Simulation summary

With PBEsol (partly with r2SCAN force constants) + T-matrix and Boltzmann transport, we obtain for antimony substituting for aluminum (Sb_Al) in AlAs (q = +2, n_def = 1 × 10²⁰ cm⁻³, no scattering by free carriers) (remark: the same calculation in r2SCAN missed its lab check on dopants that give free carriers; from a small supercell, whose images affect the defect strongly) a LTC at 300 K with the defect modelled solely by its mass difference ΔM of 34.5 W/m·K.
Calculations on potassium substituting for gallium (K_Ga) in GaN (-2 charge state, excluding phonon scattering by free carriers, isotropic average) with r2SCAN + T-matrix and Boltzmann transport (remark: this method missed its lab check on dopants that give free carriers; the defect's scattering is probably a little low) yield a lattice thermal conductivity at 300 K for a defect concentration of 1 × 10¹⁷ cm⁻³ of 240 W/m·K, a lattice thermal conductivity (LTC) with 1 × 10^18 defects/cm^3 at T = 300 K of 233 W/m·K, a lattice heat conductivity for 1 × 10¹⁹ defects per cubic centimeter at 300 K of 192 W/m·K, a lattice thermal conductivity at 300 K for a defect concentration of 1 × 10²⁰ cm⁻³ of 94.4 W/m·K and a lattice thermal conductivity (LTC) with 1 × 10^21 defects/cm^3 at T = 300 K of 29.8 W/m·K.
With r2SCAN + T-matrix and Boltzmann transport, we obtain for Nb on Al's site in alpha-Al2O3 (R-3c) (charge +2, no free-carrier scattering, 1e20 defects/cm³, averaged over directions) (remark: this method missed its lab check on dopants that give free carriers; may not be converged in the phonon mesh) a LTC at 300 K with the defect modelled solely by its mass difference ΔM of 31.9 W/m·K.
Calculations on an Er atom occupying a C lattice site in 4H-SiC (4H structure, Er displaced from the quasi-cubic C site on relaxation, defect charge +2, 1 unpaired spin, no electron-phonon scattering, orientational average) with PBEsol (partly with r2SCAN force constants) + T-matrix and Boltzmann transport (remark: the same calculation in r2SCAN missed its lab check on dopants that give free carriers; the defect's scattering is probably a little low; leaves out scattering by the defect's spin or reorientation; rough, as it's largely extrapolated to long waves; from a small supercell, whose images affect the defect strongly) yield a lattice thermal conductivity (LTC) with 1 × 10^21 defects/cm^3 at T = 300 K of 21.9 W/m·K.
Calculations on tin substituting for zinc (Sn_Zn) in ZnInGaO4 (R3m, No. 160) (ordered model, q = +2, n_def = 1×10²⁰ cm⁻³, without phonon-carrier scattering) with r2SCAN + T-matrix and Boltzmann transport (remark: this method missed its lab check on dopants that give free carriers; the defect's scattering is probably a little low; the real, disordered material conducts heat much less well) yield a κL (⊥ c, 300 K) of 23.5 W/m·K and a c-axis lattice thermal conductivity κL at 300 K of 17.9 W/m·K.
Calculations on an interstitial tungsten atom (W_i) in AlN (isotropic average, with 1e20 neutral defects per cm³) with HSE06 (partly with r2SCAN force constants) + T-matrix and Boltzmann transport (remark: the same calculation in r2SCAN missed its lab check; from a small supercell, whose images affect the defect strongly) yield a lattice thermal conductivity κL at 300 K with the defect modeled as a massless force-constant perturbation of 182 W/m·K.
With r2SCAN + T-matrix and Boltzmann transport, we obtain for beryllium substituting for boron (Be_B) in BN (F-43m, No. 216) (q = -1, n_def = 1 × 10²⁰ cm⁻³, no scattering by free carriers) (remark: this method missed its lab check on dopants that give free carriers; the defect's scattering is probably a little low) a κ_lat at 300 K with the defect modeled as a pure force-constant perturbation of 685 W/m·K.
With HSE06 (partly with r2SCAN force constants) + T-matrix and Boltzmann transport, we obtain for tin substituting for gallium (Sn_Ga) in GaP (q = +1, n_def = 1 × 10²⁰ cm⁻³, no scattering by free carriers) (remark: the same calculation in r2SCAN missed its lab check on dopants that give free carriers; the defect's scattering is probably a little low) a phonon thermal conductivity kph at 300 K for a Casimir length of 20 nm of 7.16 W/m·K, a phonon thermal conductivity kph at 300 K for a Casimir length of 100 nm of 16.8 W/m·K and a phonon thermal conductivity kph at 300 K for a Casimir length of 1000 nm of 36.3 W/m·K.
Calculations on Sb on Zn's site in wurtzite ZnO (P63mc) (charge +3, no free-carrier scattering, averaged over directions) with HSE06 (partly with r2SCAN force constants) + T-matrix and Boltzmann transport (remark: the same calculation in r2SCAN missed its lab check on dopants that give free carriers; the defect's scattering is probably a little low; the change in the bonds probably reaches beyond the atoms calculated) yield a lattice thermal conductivity at 300 K for a defect concentration of 1 × 10¹⁷ cm⁻³ of 54.0 W/m·K, a lattice thermal conductivity (LTC) with 1 × 10^18 defects/cm^3 at T = 300 K of 53.1 W/m·K, a lattice heat conductivity for 1 × 10¹⁹ defects per cubic centimeter at 300 K of 46.6 W/m·K, a lattice thermal conductivity at 300 K for a defect concentration of 1 × 10²⁰ cm⁻³ of 27.7 W/m·K and a lattice thermal conductivity (LTC) with 1 × 10^21 defects/cm^3 at T = 300 K of 10.7 W/m·K.
Calculations on Bi on Mg's site in MgO (Fm-3m) (charge +1, no free-carrier scattering, 1e20 defects/cm³) with r2SCAN + T-matrix and Boltzmann transport (remark: this method missed its lab check on dopants that give free carriers; the defect's scattering is probably a little low) yield a phonon thermal conductivity kph at 300 K for a Casimir length of 20 nm of 15.0 W/m·K, a phonon thermal conductivity kph at 300 K for a Casimir length of 100 nm of 21.6 W/m·K and a phonon thermal conductivity kph at 300 K for a Casimir length of 1000 nm of 26.9 W/m·K.
Calculations on tellurium substituting for arsenic (Te_As) in GaAs (q = +1, n_def = 1 × 10²⁰ cm⁻³, no scattering by free carriers) with PBEsol (partly with r2SCAN force constants) + T-matrix and Boltzmann transport (remark: the same calculation in r2SCAN missed its lab check on dopants that give free carriers; the defect's scattering is probably a little low) yield a κ_lat at 300 K with the defect modeled as a pure force-constant perturbation of 31.6 W/m·K.
With PBEsol (partly with r2SCAN force constants) + T-matrix and Boltzmann transport, we obtain for an interstitial chromium atom (Cr_i) in cubic diamond (C) (neutral point defects, number density 1·10²⁰ cm⁻³) (remark: the same calculation in r2SCAN missed its lab check; from a small supercell, whose images affect the defect strongly; rough, as a distortion around the defect is nearly unstable) a phonon thermal conductivity kph at 300 K for a Casimir length of 20 nm of 53.3 W/m·K, a phonon thermal conductivity kph at 300 K for a Casimir length of 100 nm of 110 W/m·K and a phonon thermal conductivity kph at 300 K for a Casimir length of 1000 nm of 155 W/m·K.